Simulation summary

When a Zn_{Ti} center in rutile titanium(IV) oxide (space group P42/mnm) (charge 0) is calculated with DFT-r2SCAN (remark: such values missed their lab check, which had only other elements), the initial-state Ti 2p core-level shift ΔEB with respect to the perfect crystal for the atom at 2.9 Å from the defect centre is -0.17 eV, the initial-state Ti 2p core-level shift ΔEB with respect to the perfect crystal for the atom at 3.1 Å from the defect centre is -0.15 eV, the titanium 2p initial-state core-level shift (CLS) in binding energy with respect to the pristine crystal, for the one atom with the lower value among 2 inequivalent types 3.4 Å from the center of the defect is -0.13 eV, the initial-state Ti 2p core-level shift (CLS, binding-energy scale) from pristine bulk for one atom in the shell 3.4 Å from the defect center, higher in value of the shell's 2 site classes is 0.03 eV, the initial-state Ti 2p core-level binding-energy shift relative to the perfect crystal, averaged over 2 atoms 3.5 Å from the defect center is -0.11 eV and the initial-state Ti 2p core-level shift ΔEB with respect to the perfect crystal for the atom at 3.6 Å from the defect centre is -0.20 eV.